Computed values

DFT (r2SCAN) run on HfSi2 (hafnium disilicide) (Cmcm), C49 structure, axes c < a < b, in shear on (010) along [100], other stresses relaxed finished: shortest Hf–Si bond length at peak stress among bonds present in the unstrained crystal = 2.65 angstrom, largest separation of initially neighbouring hafnium and silicon atoms at the highest stress reached = 3.53 angstrom, minimum Si–Si distance at maximum stress among atoms that are neighbors in the unstrained crystal = 2.44 angstrom, maximum Si-Si distance at maximum stress among pairs that are neighbors at zero strain = 2.57 angstrom